First-principles data

Within DFT (LDA), Y3AsS2 (10-10) in P-3m1 (t_film = 10.2 Å) (remark: doubtful: it includes the strain energy of another functional's geometry) is found to have a surface energy of 1.45 J/m².
Within DFT-HSE06, CoNi3 (100) in Imm2 (t_film = 6.1 Å) (remark: doubtful: it includes the strain energy of another functional's geometry) is found to have a surface energy of 1.50 J/m².
AgCoF4 (010) in Cmmm (t_film = 7.2 Å) was studied in DFT-r2SCAN (remark: not the ground state), where its surface energy equals 0.22 J/m².
Within PET-MAD-S 1.6 (machine-learned potential), V7Ru5 (010) in Cmmm (t_film = 12.6 Å) is found to have a surface energy of 2.49 J/m².
The (11-20) surface of Fe3CoNi in R3m (4.9 Å film) was studied in PET-OMat-S (machine-learned potential) (remark: not the ground state), where its surface energy equals 2.36 J/m².
Zr5In (010) in Cmmm (t_film = 13.6 Å) was studied in r²SCAN+D3(BJ) (remark: doubtful: it includes the strain energy of another functional's geometry), where its surface energy equals 2.06 J/m².
ZrNiCuAl (11-20) in P-6m2 (t_film = 6.2 Å) was studied in DFT-PBEsol, where its surface energy equals 2.10 J/m².
Zr3CoSi2 (100) in Pnma (t_film = 10.5 Å) was studied in r²SCAN+rVV10 (remark: doubtful: it includes the strain energy of another functional's geometry), where its surface energy equals 2.07 J/m².
Within DFT-r2SCAN, VWGeSi3 (110) in P4mm (t_film = 4.5 Å) is found to have a surface energy of 1.97 J/m².
Within DFT-r2SCAN, WAlO4 (010) in Cmmm (t_film = 6.6 Å) is found to have a surface energy of 0.91 J/m².
Ag3Cu (101) in P4/nmm (t_film = 8.4 Å) was studied in DFT-PBEsol, where its surface energy equals 1.30 J/m².
Within MACE-MPA-0 (machine-learned potential), beta-PbO2 (001) (t_film = 5.1 Å) is found to have a surface energy of 1.24 J/m².
Within DFT-HSE06, YAu4 (100) in C2/m (t_film = 10.0 Å) (remark: doubtful: it includes the strain energy of another functional's geometry) is found to have a surface energy of 1.31 J/m².
Ca3Pd2Ag (110) in P4/mmm (t_film = 10.0 Å) was studied in DFT-PBEsol, where its surface energy equals 0.73 J/m².
Within CHGNet 0.3.0 (machine-learned potential), PdIn (001) in P2_13 (t_film = 10.4 Å) is found to have a surface energy of 0.31 J/m².
TaAu2Cu (110) in P4mm (t_film = 6.1 Å) was studied in DFT-HSE06 (remark: doubtful: it includes the strain energy of another functional's geometry), where its surface energy equals 1.61 J/m².
HgZn2Te3 (010) in Imm2 (t_film = 19.7 Å) was studied in DFT-HSE06, where its surface energy equals 0.26 J/m².
Within DFT-PBEsol, FeGa2Al6 (10-10) in P-62m (t_film = 6.1 Å) is found to have a surface energy of 1.02 J/m².
Within SevenNet-0 (machine-learned potential), TaNiGe (100) in Pnma (t_film = 6.2 Å) is found to have a surface energy of 2.10 J/m².
Within DFT (LDA), the (110) surface of LiBaGaP2 in C2/m (7.6 Å film) (remark: doubtful: it includes the strain energy of another functional's geometry) is found to have a surface energy of 1.03 J/m².
Within WC, the (100) surface of LiYS2 in I41/amd (10.8 Å film) (remark: doubtful: it includes the strain energy of another functional's geometry) is found to have a surface energy of 0.58 J/m².
Within DFT-PBEsol, the (100) surface of LaYBi in P4/nmm (9.2 Å film) is found to have a surface energy of 1.00 J/m².
Mg4Ag5Sn (110) in P4/mmm (t_film = 4.8 Å) was studied in PET-MAD-S 1.6 (machine-learned potential), where its surface energy equals 0.77 J/m².
Within PET-MAD-S 1.6 (machine-learned potential), YAu3Ga2 (110) in C2/m (t_film = 8.5 Å) is found to have a surface energy of 1.20 J/m².
The (100) surface of Pd5Ag7 in C2/m (19.3 Å film) was studied in EAM (force field), where its surface energy equals 1.27 J/m².
ZrMnGe2 (100) in P4/nmm (t_film = 11.2 Å) was studied in DFT (LDA) (remark: doubtful: it includes the strain energy of another functional's geometry), where its surface energy equals 2.34 J/m².
Ti3Ru (010) in Immm (t_film = 6.7 Å) was studied in r²SCAN+rVV10, where its surface energy equals 2.51 J/m².
Within SevenNet-l3i5 (machine-learned potential), Mg4MnPd5 (110) in P4/mmm (t_film = 8.5 Å) (remark: not the ground state) is found to have a surface energy of 1.06 J/m².
The (100) surface of Fe4Pt4Ni in I4/mmm (4.0 Å film) was studied in DFT-HSE06 (remark: doubtful: it includes the strain energy of another functional's geometry), where its surface energy equals 2.11 J/m².
The (100) surface of AuSn in Pnma (8.7 Å film) was studied in r²SCAN+rVV10, where its surface energy equals 0.88 J/m².
TiTe4 (110) in P4/mcc (t_film = 18.2 Å) was studied in DFT (LDA) (remark: doubtful: it includes the strain energy of another functional's geometry), where its surface energy equals 0.31 J/m².
Within DFT-HSE06, the (110) surface of HfZrBi in I4mm (7.9 Å film) (remark: doubtful: it includes the strain energy of another functional's geometry) is found to have a surface energy of 1.34 J/m².